1. IrCoPbO$_6$ (P312), neutral native O interstitial (O$_{\mathrm{i}}$), simulation box of 27 atoms: r²SCAN (remark: doubtful: the cells may be in different spin or electronic states, so their differences needn't come from the stated change) total magnetization of the cell 6.208 Bohr magnetons